Simulation summary

* non-crystalline In–Ga–Zn oxide with [In]:[Ga]:[Zn] = 3:1:1, Zn atom (with a share of the trapped electrons; neighbours O at 2.07, 2.14, 2.19 and 2.27 Å; nearest metal Zn at 2.73 Å; 1.46 Å from the defect) at an O vacancy (charge 0; the missing O was bonded to 2 In and 2 Zn; nearest metals Zn at 1.4 Å, Zn at 1.5 Å, In at 2.4 Å, In at 2.6 Å and Zn at 3.6 Å): r2SCAN (remark: a learned potential made the glass) Δn_s in the atomic sphere relative to the same atom without the defect 0.06
* antipolar orthorhombic Pbca Hf₀.₅Zr₀.₅O₂ with a zinc cation fraction of 3.12% and a compensating oxygen-vacancy concentration of 1.56% of O sites, epitaxially strained to the (111) plane of the polar phase at +2% biaxial strain, in its own lowest-energy orientation, single Zr₁₆Hf₁₅ZnO₆₃ SQS: r2SCAN+rVV10 O effective coordination number 3.4, mean bond length of oxygen atoms 2.152 Å
* 4H-silicon carbide (P6₃mc), C-site B complexed with a vacant Si site (BC–VSi), on the hexagonal site of Si and the quasi-cubic site of C, magnetic moment 1 μB at charge +2 and 0 μB at charge +1, metastable configuration at charge +1: DD-r2SCAN (remark: it has rearranged away from the named sites; a lower state was found; one charge is never the lowest (negative U); the same atoms are lower as another defect; such barriers missed their lab check, and real ones can be far lower) electron capture barrier from Marcus theory (initial charge state +2) 1.85 eV
* SiH4 adsorbed on Si-terminated NiSi2(111) precovered with 7.8 CO per nm², 1.15 nm² cell: r2SCAN+rVV10//rev-vdW-DF2 (remark: the same calculation in rev-vdW-DF2 missed its lab check on clean surfaces; the surface itself rearranges; the layer rearranges into a lower form than its reference; an adsorbed state may be short-lived; the layer has a lower arrangement that the search missed; the layer is metastable) ΔE_ads (negative for stable adsorption) -0.37 eV, coverage-induced change in adsorption energy from the clean surface (positive if weaker) -0.17 eV